1. tetragonal Mg2ZnO3 (space group I4/mmm): PBEsol min. optical phonon freq. at Γ (imag. as negative) 159.8 cm^-1, direction-averaged optical dielectric constant 3.840, direction-averaged n(0) 1.960, birefringence (ne − no) -0.027
2. hexagonal YAuO2 (space group P63/mmc), +1.5% uniaxial deformation along [11-20]: PBEsol min. optical phonon freq. at Γ (imag. as negative) 20.63 cm^-1, direction-averaged optical dielectric constant 5.651, direction-averaged n(0) 2.377
3. orthorhombic ZrCoGa2 (space group Cmcm): PBEsol min. optical phonon freq. at Γ (imag. as negative) 111.2 cm^-1
4. tetragonal CoNi3Cu4 (space group P-4m2): PET-OMat-S (machine-learned potential) min. optical phonon freq. at Γ (imag. as negative) 131.7 cm^-1
5. cubic La2SbTe (space group Fd-3m): PET-MAD-S 1.6 (machine-learned potential) min. optical phonon freq. at Γ (imag. as negative) 34.51 cm^-1
6. orthorhombic TiNiSi3 (space group Cmmm): PBEsol min. optical phonon freq. at Γ (imag. as negative) 77.81 cm^-1
7. AlIr2Cu21 (space group P2/m): PET-OMat-S (machine-learned potential) min. optical phonon freq. at Γ (imag. as negative) 46.34 cm^-1
8. orthorhombic FePd (space group Pmma): MACE-MPA-0 (machine-learned potential) min. optical phonon freq. at Γ (imag. as negative) 93.19 cm^-1
9. tetragonal Ta3V4 (space group I4/mmm): r2SCAN min. optical phonon freq. at Γ (imag. as negative) 42.93 cm^-1
10. rhombohedral MgSc2SnO6 (space group R3): SevenNet-l3i5 (machine-learned potential) min. optical phonon freq. at Γ (imag. as negative) 175.7 cm^-1
11. trigonal Mg2Y3Tl (space group P-3m1): SevenNet-l3i5 (machine-learned potential) min. optical phonon freq. at Γ (imag. as negative) 57.55 cm^-1
12. Cd5ZnSTe5 (space group P3m1): PET-OMat-S+D3(BJ) (machine-learned potential) min. optical phonon freq. at Γ (imag. as negative) 17.57 cm^-1
13. LaMg5 (space group F-43m): PET-OMAD-S (machine-learned potential) min. optical phonon freq. at Γ (imag. as negative) 99.67 cm^-1
14. monoclinic C2H6Br2SSe (space group P21/c): r2SCAN+D3(BJ) min. optical phonon freq. at Γ (imag. as negative) 13.94 cm^-1
15. orthorhombic ScCN2F (space group Cmcm): SevenNet-0 (machine-learned potential) min. optical phonon freq. at Γ (imag. as negative) 70.14 cm^-1
16. tetragonal TiTa4Mn5 (space group P4/mmm): HSE06 min. optical phonon freq. at Γ (imag. as negative) 58.01 cm^-1
17. monoclinic Cu2ZrS3 (space group Cc): PET-OMAD-S (machine-learned potential) min. optical phonon freq. at Γ (imag. as negative) 28.08 cm^-1
18. rhombohedral RbK2Cu3P2 (space group R-3m): PET-MAD-S 1.6 (machine-learned potential) min. optical phonon freq. at Γ (imag. as negative) 56.17 cm^-1
19. hexagonal ordered ScP0.5Sb0.5 (space group P63/mmc): HSE06 min. optical phonon freq. at Γ (imag. as negative) 79.97 cm^-1
20. tetragonal Ca2MgGeN (space group P4/mmm): PBEsol min. optical phonon freq. at Γ (imag. as negative) 63.49 cm^-1
21. Zr2CrMnFe2 (space group Cmcm): r2SCAN (remark: doubtful) min. optical phonon freq. at Γ (imag. as negative) 90.07 cm^-1
22. rhombohedral ordered In0.6Al0.4As0.4Sb0.6 (space group R3m): PBEsol min. optical phonon freq. at Γ (imag. as negative) 24.64 cm^-1
23. MgZn3Se4 (space group P3m1): PBEsol min. optical phonon freq. at Γ (imag. as negative) 39.31 cm^-1, direction-averaged optical dielectric constant 6.635, direction-averaged n(0) 2.576
24. monoclinic C3H9Br2IS (space group C2/c), at 2 GPa: HSE06 min. optical phonon freq. at Γ (imag. as negative) 11.07 cm^-1